Calculated properties

r2SCAN shifted to the HSE06 gap run on Ca3B2N4 (Cmce) finished: n(0) = 1.97, electronic contribution to the dielectric constant = 3.89, index of refraction n for 589 nm light = 2.03, optical anisotropy Δn in the long-wavelength limit = 0.036, birefringence value (Δn) at λ = 589 nm = 0.040, Abbe value = 24
r2SCAN+rVV10 shifted to the HSE06 gap run on NH4Sn(HPO4)F (Pnma) finished: n(0) = 1.75, electronic contribution to the dielectric constant = 3.06, index of refraction n for 589 nm light = 1.79, optical anisotropy Δn in the long-wavelength limit = 0.135, birefringence value (Δn) at λ = 589 nm = 0.185, Abbe value = 22
r2SCAN+rVV10 shifted to the HSE06 gap run on K3Tb3HfS8 (R-3m) finished: n(0) = 2.21, electronic contribution to the dielectric constant = 4.87, index of refraction n for 589 nm light = 2.33, optical anisotropy Δn in the long-wavelength limit = 0.155, birefringence value (Δn) at λ = 589 nm = 0.201, Abbe value = 13
r2SCAN shifted to the HSE06 gap run on BaCuBe2F8 (C2/m) finished: n(0) = 1.40, electronic contribution to the dielectric constant = 1.96, index of refraction n for 589 nm light = 1.41, optical anisotropy Δn in the long-wavelength limit = 0.015, birefringence value (Δn) at λ = 589 nm = 0.016, Abbe value = 120
r2SCAN+U shifted to the HSE06 gap run on Fe10O9F11 (Pm) finished: n(0) = 2.02, electronic contribution to the dielectric constant = 4.08, index of refraction n for 589 nm light = 2.12, optical anisotropy Δn in the long-wavelength limit = 0.176, birefringence value (Δn) at λ = 589 nm = 0.176, direct absorption onset at α = 1 μm⁻¹ = 1.75 eV
r2SCAN+rVV10 shifted to the HSE06 gap run on KTl2InBr4 (P2/m) finished: n(0) = 2.12, electronic contribution to the dielectric constant = 4.51, index of refraction n for 589 nm light = 2.28, optical anisotropy Δn in the long-wavelength limit = 0.005, birefringence value (Δn) at λ = 589 nm = 0.011, direct absorption onset at α = 1 μm⁻¹ = 2.41 eV
r2SCAN shifted to the HSE06 gap run on Na2Cr2TaSe6 (C2/m) finished: n(0) = 3.23, electronic contribution to the dielectric constant = 10.4, index of refraction n for 589 nm light = 2.57, optical anisotropy Δn in the long-wavelength limit = 0.954, birefringence value (Δn) at λ = 589 nm = 1.134, direct absorption onset at α = 1 μm⁻¹ = 0.85 eV
r2SCAN+rVV10 shifted to the HSE06 gap run on RbNaCeS3 (P21/m) finished: n(0) = 2.26, electronic contribution to the dielectric constant = 5.09, index of refraction n for 589 nm light = 2.53, optical anisotropy Δn in the long-wavelength limit = 0.210, birefringence value (Δn) at λ = 589 nm = 0.329, direct absorption onset at α = 1 μm⁻¹ = 2.45 eV